Computed values

1. Sn-on-In substitutional defect near the amorphous HfO2/amorphous In2O3 heterointerface, within non-crystalline In2O3, 6.6 Å from interface no. 1: HSE (remark: one site in one model; shallow levels aren't counted) charge state stable throughout the band gap of amorphous In2O3 1 e